{"formula": "Ge3Zr5", "sg": "P63/mcm", "case": "at 3 gigapascals", "xc": "DFT-PBEsol", "volume per atom [A^3/atom]": 18.9}